Computed values

compound & space group & system & functional & remark & result \\
\hline
conversion of adsorbed Ir(acac)3 into adsorbed Ir(acac)2 plus adsorbed acac on Ir(111) covered beforehand with 3.1 C$_2$H$_5$ per nm² & - & 1.61 nm² cell, acac: acetylacetonate & r2SCAN+rVV10//rev-vdW-DF2 & the same calculation in rev-vdW-DF2 missed its lab check on clean surfaces' barriers; the clean surface was searched harder than the layer; DFT didn't follow the whole path; the clean surface's value is doubtful & transition-state energy relative to that on the clean surface, both referenced to the gas phase 0.97 eV \\
TiB$_2$ & P6/mmm & Cr diffusion by exchange with a vacancy, Ti sublattice, paired with V_Ti, rich limits at the elemental references or the onset of spontaneous vacancy formation, other compounds not considered & r2SCAN & this method missed its lab check; may not be converged with the cell's size; diffusion in real samples may be far faster & Q with thermal equilibrium vacancies (Ti-rich limit) 10.62 eV; Q with thermal equilibrium vacancies (B-rich limit) 7.26 eV \\
decomposition of surface-bound Al(CH3)Cl2 to surface-bound AlCl2 and CH3 on aluminum-terminated Ni2Al3(10-11) & - & - & rev-vdW-DF2 & this method puts whole depositions too far uphill & ΔE$_r$ (each adsorbed species calculated separately) 0.33 eV \\
Si(SiH$_3$)$_3$–Br + HF reaction in water (Si–Br cleavage, cluster model of Si following a halogen etch) & - & 3 added explicit waters, c(etchant) = 1 mol/L, along the associative path & DLPNO-CCSD(T)/CBS//B3LYP-D4 plus ωB97M-V/SMD solvation & this method missed its lab check & ΔG‡ at 25 °C (maximum rise in G from the reactants or any prior minimum) 43.8 kJ/mol; log₁₀(k$_{TST}$/s⁻¹) per bond (25 °C, [etchant] = 1 M) 5.1 \\
α-cristobalite SiO2(101) with 4.9 single silanols per nm² & - & band of the rock of CH3 bonded to Hf (the higher in wavenumber of 2 such; one mode per cell) at the reacting site after the step O-H* + HfCp2Me2 → O-Hf(C5H5)2Me* + CH4, 1.6 nm² cell & PBEsol & not checked against measurements; the product may have lower forms; rough, from few k-points & integrated IR absorption intensity per cell, summed over both in-plane polarisations 7.7 km/mol \\
Al(CH$_3$CH)(C$_2$H$_5$)$_2$ + NH$_3$ abstraction channel of the gas-phase Al(C$_2$H$_5$)$_3$ + NH$_2$ reaction & - & - & transition-state theory with Eckart tunneling on PBE0-D3(BJ)//ωB97X-D3(BJ) & in ωB97M-V at 300 °C it's limited by collisions, so only an upper bound; overstated, as the saddle lies below the reactants & log₁₀ of the second-order rate constant (cm³ molecule⁻¹ s⁻¹) in the infinite-pressure limit at 100 °C -9.2; log₁₀ of the second-order rate constant (cm³ molecule⁻¹ s⁻¹) in the infinite-pressure limit at 200 °C -9.2; log₁₀ of the second-order rate constant (cm³ molecule⁻¹ s⁻¹) in the infinite-pressure limit at 300 °C -9.1; log₁₀ of the second-order rate constant (cm³ molecule⁻¹ s⁻¹) in the infinite-pressure limit at 400 °C -9.1 \\
initially bare Si(111), with adatoms and rest atoms (2×2), after adsorbing 1.3 Cl per nm² & - & 1.53 nm² cell & r2SCAN+rVV10 & this method missed its lab check on level shifts & vacuum level shift relative to the unmodified surface, referenced to the electrostatic potential deep in the slab 0.17 eV \\
the gas-phase ligand exchange TaH2(CH3)Cl2 + SiH4 → TaH3Cl2 + SiH3CH3 & - & - & r2SCAN-D4//ωB97X-D3(BJ) & not checked against measurements & activation enthalpy ΔH‡ at 298 K for the singlet pathway from isolated reactants 85.1 kJ/mol \\
SiC & F$\bar{4}$3m & O_i at the Si-terminated core of the 90° Shockley partial, Burgers vector 1/6⟨112⟩, line along ⟨110⟩, glide plane (111), core structure: glide set, with the double-period reconstruction, one defect per 12.3 Å of line & dielectric-dependent r2SCAN hybrid on r2SCAN geometries & the same calculation in r2SCAN missed its lab check in Si & defect–dislocation binding energy for q = 0, positive for attraction 3.65 eV \\
OH/H-terminated Ge(100)-(2×1) (one of each per dimer, all OH on one side of the row) & - & etch step (*Ge)2(*GeH)Ge(OH) + HBr(g) → (*Ge)2GeBr(OH) + *GeH2 (HBr breaking the Ge-Ge dimer bond), the Ge atom with initial neighbours O 1.80 Å, Ge 2.44 Å, Ge 2.45 Å, Ge 2.51 Å, cleaving its 2.51 Å bond, 1.28 nm² slab cell & HSE06-D3(BJ)//r2SCAN+rVV10 with a ωB97M-V cluster correction & r2SCAN+rVV10 missed its lab check on barriers; a higher saddle may lie on the way; a proton is already shared or passed in the adsorbed state & forward barrier from the adsorbed state 1.87 eV \\
rutile SnO$_2$(110), hydroxylated with 4.7 terminal OH/nm² and 4.7 bridging OH/nm² & - & reaction O-H* + Sn(OtBu)4 → O-Sn(OtBu)3* + tBuOH (first ligand exchange), in-plane supercell area 1.29 nm² & rev-vdW-DF2//r2SCAN+rVV10 & not checked against measurements; sensitive to the slab's thickness & energy of the separated products relative to the separated reactants -0.43 eV; ΔE$_{rxn}$ from the separated reactants to the separated products, at the most favourable site found -0.85 eV; reaction energy from separated reactants to adsorbed products, before desorption -0.97 eV; E$_{des}$ (product) 0.54 eV \\
amorphous InGaZnO_x (In/Ga/Zn molar ratio 1/4/1) & - & Zn atom (neighbours O at 1.88, 1.89, 2.06 and 2.49 Å; nearest metal Ga at 2.92 Å; 2.95 Å from the defect) at interstitial H (charge +1; as a hydroxyl; nearest metals Ga at 2.3 Å, Ga at 2.6 Å, In at 2.7 Å, Zn at 3.0 Å and Ga at 3.2 Å) & LAK ΔSCF on r2SCAN geometries & not checked against measurements; a learned potential made the glass; without the cell's charged background, about 0.2 eV higher per unit of positive charge & zinc 2p core-level binding energy minus its mean value in the film without defects 1.01 eV \\
Au & Fm$\bar{3}$m & bound vacancy–chlorine pair, chlorine uptake from gaseous Cl$_2$ at a site bordered by 12 Au, counting the cost of creating the vacancy & PBEsol on rescaled r2SCAN geometries & not checked against measurements & energy of solution ΔE$_{sol}$ (ZPE not included) 1.13 eV; ΔE$_{sol}$ (with r2SCAN ZPE correction) 1.14 eV \\
HfSiO4 & I41/amd & N on O's site next to interstitial H, charge +2 & r2SCAN & such values missed their lab check & initial-state O 1s core-level binding energy shift relative to the pristine crystal for an atom 4.0 Å from the defect center 0.90 eV; initial-state O 1s core-level binding energy shift relative to the pristine crystal for an atom 4.1 Å from the defect center 0.83 eV \\
the gas-phase oxidative addition Rh(EtCp)(CO) + CH3CH2I → Rh(C2H5)(EtCp)I(CO) & - & - & PW6B95-D3(BJ)//ωB97X-D3(BJ) & the same calculation in ωB97M-V missed its lab check on transition metals' reaction enthalpies & enthalpy of reaction at 298 K -194.1 kJ/mol \\
Al$_2$O$_3$ on InGaZnO$_4$ (both amorphous) & - & O vacancy with added N (charge +4; spin moment 1 μB; 0.4 Å into the amorphous Al2O3 from the interface; nearest its centre are N at 0.0 Å, O at 1.3 Å and O at 1.5 Å) in a stack & PBEsol on HSE06 geometries & atoms' shifts narrowly missed their lab check; one small model of the interface; includes a wider rearrangement of the stack; an unsure alignment; atoms move off their sites; the passivant doesn't stay bonded at the defect & initial-state O 1s BE shift due to the defect for the atom with the lower of 2 distinct values 3.6 Å from its center 0.35 eV; initial-state O 1s core-electron binding energy shift (ΔCEBE) induced by the defect on one atom lying 3.6 Å from its centre, the higher in value of 2 classes at that radius 1.05 eV; initial-state contribution to the defect-induced Al 2p binding-energy shift of an atom 3.6 Å from the defect's center 0.76 eV; initial-state contribution to the defect-induced O 1s binding-energy shift of an atom 3.7 Å from the defect's center 0.42 eV \\
HfO$_2$ (polar orthorhombic Pca2₁) doped with La on 6.25% of the cation sublattice and charge-balanced by vacancies on 1.56% of O sites & - & (001) film, 0% biaxial strain, one Hf$_{30}$La$_2$O$_{63}$ SQS, lowest-barrier unconstrained switching path found, 32 f.u. & HSE06 on r2SCAN+rVV10 geometries & - & calculated energy gap (at the transition state) 4.8 eV \\
F_O-doped cubic SrTiO$_3$ (Pm-3m) at 2.08% O-site occupancy (1.0×10^21 cm^-3) & - & without spin-orbit coupling, periodic arrangement of neutral dopant atoms, undoped bulk r2SCAN cell dimensions & TASK on r2SCAN geometries & not checked against measurements; forms that distort the whole host were lower & scattering potential of the dopant for conduction electrons (product of cell volume and r.m.s. matrix element, wave vector change 0.80 Å⁻¹, 0.09 eV from the band edge) 3 eV Å³ \\
neutral La atom interacting with a neutral Pb atom in vacuum & - & lowest electronic state found, relative to the separated-atom limit & scalar-relativistic MP2 & not checked against measurements; lacks spin-orbit coupling, which matters here & interatomic potential energy U(r) at r = 1.2 Å 167.8 eV; interatomic potential energy U(r) at r = 1.3 Å 114.7 eV; interatomic potential energy U(r) at r = 1.4 Å 79.24 eV; interatomic potential energy U(r) at r = 1.5 Å 54.97 eV; interatomic potential energy U(r) at r = 1.6 Å 38.04 eV; interatomic potential energy U(r) at r = 1.8 Å 17.36 eV \\
Na solute atom at the Σ3 (111) symmetric tilt grain boundary about [1$\bar{1}$0] in fcc Cu & - & A = 0.66 nm² per solute & PBEsol & only its sign in r2SCAN was checked against measurements & ΔW$_{sep}$ per solute atom (Rice-Wang), solute at the most stable site of either fracture surface, negative for embrittlement -2.69 eV \\
In-Zn-O in the amorphous phase (In:Zn at. ratio 2:1) & - & O atom (bonded to 3 In and 1 Zn at 2.13 to 2.30 Å), pristine, quenched model 3 & r2SCAN & such values missed their lab check; a learned potential made the glass & ¹⁷O quadrupole coupling constant (C_Q) 2.62 MHz; EFG asymmetry parameter η 0.56 \\
clean TiN(100) & - & C atom (bonded to H, 2 C and Ru; one of 5 alike) of intact adsorbed RuCpEt(CO)2, adsorbed at an areal density of 0.86/nm² & r2SCAN on r2SCAN+rVV10 geometries & the hole is probably overscreened in this small cell; a charge-transfer final state, so the main line may lie higher & q$_{Bader}$(C) with the core hole (hole charge included) -1.27 e; increase in the adsorbate's Bader electron population with the core hole (an overestimate of the charge transfer) 0.79 \\
α-SnO & - & interstitial H atom, charge +1, C1 but nearly Cs symmetry, local vibrational mode: the highest of 3, mainly a stretch of O-H & r2SCAN & the structure may be metastable in r2SCAN & H→D isotope shift of the defect's harmonic vibrational frequency -889.0 1/cm; harmonic frequency ratio r = ω(H)/ω(D) for deuterium substitution of the defect's hydrogen 1.373; change in harmonic vibrational frequency on ¹⁸O labelling of one ¹⁶O lying 0.99 Å from the H of the defect -11.0 1/cm \\
InAlP2 & P-4m2 & Bi on P's site & r2SCAN & - & bismuth Bader net charge at a total defect charge of +1 -0.91 e; bismuth Bader net charge at a total defect charge of 0 -1.15 e \\
In-Ga-O in the amorphous phase (In:Ga at. ratio 2:1) & - & In atom (neighbours O at 2.11, 2.16, 2.32, 2.33 and 2.38 Å; H at 1.85 Å; nearest metal In at 3.28 Å; 1.85 Å from the defect) at interstitial H (charge -1; as H on metal; nearest metals In at 1.8 Å, In at 2.0 Å, In at 2.1 Å, Ga at 3.2 Å and In at 3.5 Å) & HSE06 ΔSCF on r2SCAN geometries & not checked against measurements; a learned potential made the glass; usually not the lowest form at this charge; without the cell's charged background, about 0.2 eV higher per unit of positive charge & indium 3d core-level binding energy minus its mean value in the film without defects 0.09 eV \\
Co & P6$_3$/mmc & interstitial C atom, ferromagnetic host, most favorable position, carbon adjacent to 6 cobalt atoms, with diamond as the carbon source & RPBE & this method missed its lab check on heats of solution & energy of solution ΔE$_{sol}$ (ZPE not included) 0.74 eV \\
H$_2$SO$_4$-promoted Si–N hydrolysis of the silicon nitride model cluster Si(NH$_2$)$_3$-N(SiH$_3$)$_2$ in water & - & explicit solvation by 3 extra waters, 1 molar etchant in preassociated form, associative channel & ωB97M-V/C-PCM//B3LYP-D4 & this method missed its lab check & Gibbs free energy of the first intermediate (adduct) relative to the separated reactants at 25 °C -36.9 kJ/mol; relative Gibbs energy of intermediate 3 (adduct, 25 °C, separated reactants = 0) -45.3 kJ/mol \\
V_O in a-In-Hf-O (In:Hf = 5:1) & - & averaged over 5 sites with 4 In neighbours around the O site, E$_F$ at the CBM, relative to ½O$_2$ & HSE06 & a learned potential made the glass; not checked against measurements & energy of formation for charge state +2 2.79 eV \\
gas-phase formation of WH$_2$Cl$_4$ and BH$_2$Cl from WHCl$_5$ and BH$_3$ via ligand exchange & - & - & ωB97M-V//ωB97X-D3(BJ) & not checked against measurements & enthalpy of reaction at 298 K -72.7 kJ/mol; ΔG of reaction at 100 °C and 1 bar -78.3 kJ/mol; ΔG of reaction at 200 °C and 1 bar -79.7 kJ/mol; ΔG of reaction at 300 °C and 1 bar -81.0 kJ/mol; ΔG of reaction at 400 °C and 1 bar -82.4 kJ/mol \\
isolated Co atom adsorbed on Mo(110) covered by two pseudomorphic Nb overlayers & - & - & PBEsol & not checked against measurements; functionals disagree on its spin; the added element's arrangement is assumed & hopping diffusion barrier E$_{hop}$ along the lowest-barrier direction 0.427 eV \\
amorphous In-Ga-Zn oxide (In:Ga:Zn = 3:1:1) & - & In atom (bonded to 5 O; 3.92 Å from the defect) at interstitial H (charge +1; as a hydroxyl; nearest metals Zn at 2.4 Å, In at 2.6 Å, In at 2.7 Å, In at 2.8 Å and In at 3.4 Å) & r2SCAN & not checked against measurements; a learned potential made the glass; without the cell's charged background, about 0.2 eV higher per unit of positive charge; with the core hole its sign may differ & initial-state contribution to the In 1s binding energy shift from the average over In atoms in the defect-free film -0.01 eV; ΔE$_B$(In 1s, initial state) with respect to the same site in the defect-free cell -0.05 eV \\
amorphous InGaZnO_x (In/Ga/Zn molar ratio 1/1/2) & - & Zn atom (bonded to 5 O; to 4 O without the defect; 2.62 Å from the defect) at interstitial H (charge -1; as a hydroxyl; nearest metals Zn at 2.5 Å, Zn at 2.6 Å, Zn at 2.6 Å, Zn at 2.6 Å and In at 2.7 Å) & HSE06 on r2SCAN geometries & such values missed their lab check; a learned potential made the glass; it may ionize in a larger cell; metals trap two of the electrons, and in HSE06 such forms are almost never as stable as charge +1; includes a lasting rearrangement of the glass & ⁶⁷Zn NQCC (C_Q) 16.8 MHz \\